With r²SCAN, we obtain for La4 Pt1 S2 Se1 in P2/m a lattice parameter along the a axis of 7.409 angstrom, a unit-cell edge length b of 4.171 angstrom and a cell parameter along the c axis of 7.464 angstrom.